formula & system & functional & remark & lower limit of log10 of the uptake-rate ratio Ru(0001)/SiOCH at 150 °C & upper bound for the uptake rate on Ru(0001) relative to that on SiOCH, as log10, at 150 °C \\
\hline
bare Ru(0001) versus methylated amorphous SiO2 (a model of SiOCH), with 2.8 Si-CH3 and 1.4 OH per nm² & initial uptake of bis(ethylcyclopentadienyl)ruthenium after the inhibitor CF3COOH (100 Pa; a full layer wherever it stays), precursor at 10 Pa & transition-state theory on rev-vdW-DF2//r2SCAN+rVV10 (no better than guessing on published processes) & this method missed its lab check on sticking probabilities; first steps on ideal surfaces, not a film's selectivity; one patch of a glass that a learned potential made; the limits are for a further step that takes 1 s or no time; the slab may have a lower form; this approach missed its lab check on selectivity & -32.3 & -29.4 \\